First-principles data

Calculations on orthorhombic BAl4As4Sb in Imm2 with DFT (PBEsol) (remark: doubtful: the gap is so narrow that the bands may be inverted) yield an orientationally averaged effective hole mass (harmonic average) of 0.352 m0. With MN15-L, we obtain for triclinic LiAgAl2Se3Te in P1 (remark: doubtful) an orientationally averaged effective hole mass (harmonic average) of 1.939 m0. Calculations on monoclinic ordered Cd1.5Zn0.5SnO3 in C2 with DFT (LDA) (remark: doubtful) yield an orientationally averaged effective hole mass (harmonic average) of 0.892 m0. Calculations on BiSbOSe2 in Cmc21 with vdW-DF2 (remark: doubtful: it relaxed to a cell whose proportions differ from the given one's by over 8%) yield an orientationally averaged effective hole mass (harmonic average) of 0.653 m0 and an energy of mixing ΔE_mix (reference states: Bi2OSe2 and Sb2OSe2, both in space group Cmc21) of 33.57 meV/atom. With hybrid DFT (HSE06), we obtain for BeHg3S2Se2 in Fmm2 an orientationally averaged effective hole mass (harmonic average) of 0.196 m0 and an energy of mixing ΔE_mix (reference states: Be2SSe and Hg2SSe, both in space group P-4m2) of 25.41 meV/atom. Calculations on trigonal ordered Hf0.2Zr0.8Se2 in P-3m1 with TASK yield an orientationally averaged effective hole mass (harmonic average) of 0.642 m0. Calculations on InAl2Te3 in C2/m with DFT (LDA) yield an orientationally averaged effective hole mass (harmonic average) of 0.428 m0. With hybrid DFT (HSE06), we obtain for trigonal ordered ScGa0.5Al1.5P3 in P31m (remark: doubtful) an orientationally averaged effective hole mass (harmonic average) of 3.033 m0. With r2SCAN-L, we obtain for CsK2Ag3Sb2 in R-3m (remark: doubtful) an orientationally averaged effective hole mass (harmonic average) of 0.579 m0. With r2SCAN+D4, we obtain for AgLiCdO2 in C2/m an orientationally averaged effective hole mass (harmonic average) of 0.281 m0. Calculations on tetragonal CsRb2TcO4 in I-4 with HISS (remark: doubtful) yield an orientationally averaged effective hole mass (harmonic average) of 7.773 m0. Calculations on Cs2MgI3Cl in Immm with DFT (PBEsol) (remark: doubtful) yield an orientationally averaged effective hole mass (harmonic average) of 3.737 m0. Calculations on monoclinic InGa3BAs5 in Cm with r2SCAN+D3(BJ)-ATM yield an orientationally averaged effective hole mass (harmonic average) of 0.119 m0 and an energy of mixing ΔE_mix (reference states: InGa4As5 and InB4As5, both in space group Imm2) of 49.92 meV/atom. With DFT (PBEsol), we obtain for tetragonal BeZnS2 in P-4m2 an orientationally averaged effective hole mass (harmonic average) of 0.433 m0, a VRH shear modulus G of 46.60 GPa, an aggregate Young's modulus Y (VRH) of 118.9 GPa, an elastic stiffness c11 of 157.6 GPa and an elastic stiffness c12 of 36.38 GPa. Calculations on cubic NaLaOsH6 in F-43m with r2SCAN+rVV10+SOC yield an orientationally averaged effective hole mass (harmonic average) of 2.818 m0. With DFT (r2SCAN), we obtain for monoclinic Li3AgSn2O6 in P21 (remark: doubtful) an orientationally averaged effective hole mass (harmonic average) of 4.330 m0.